Nb2Co3Cu [R-3m, no. 166] by DFT (LDA) => average DOS within approximately ±0.2 eV of the Fermi level 1.371 states/eV per atom
KLaHf2O6 [P4/mmm], on the lattice of KLaTi2O6 by DFT-r2SCAN => Hill shear modulus 118.0 GPa, VRH Young's modulus 314.8 GPa, elastic constant C11 555.9 GPa, elastic constant C12 152.0 GPa, elastic constant C13 196.1 GPa
CdMg4O5 [I4/mmm] by SevenNet-0 (machine-learned potential) => bulk elastic modulus 154 GPa
BaInTe2F [P4/mmm, no. 123] by HSEsol => computed VBM–CBM gap 0.00 eV
TaP (tantalum phosphide) [I41md, no. 109], -3% biaxial strain in the (100) plane by DFT (LDA) => 589 nm reflectivity 49.08 %, refractive index at 589 nm 4.086, optical constant k at λ = 589 nm 2.497, refractive index at 193 nm 2.580, optical constant k at λ = 193 nm 2.627
V6MnCo [Amm2] by HISS => average DOS within approximately ±0.4 eV of the Fermi level 0.684 states/eV per atom
BaSrZr2O6 [Imm2, no. 44] by DFT-PBEsol => average volume per atom 14.2 Å³ per atom
Lu2ScInN [P4/mmm, no. 123], on the lattice of Y2ScInN by DFT-PBEsol => computed VBM–CBM gap 0.00 eV